Within PBE, orthorhombic ordered Zr0.5Ti0.5Si in Pmn21, No. 31 is found to have a formation energy from the elements of -0.84 eV atom⁻¹. A neutral B-site vacancy (VB) in rhombohedral InBPSb in R3m, No. 160 (28-atom supercell, referenced to the pure elements) was studied in r2SCAN, where its defect formation enthalpy ΔHf equals 1.01 eV.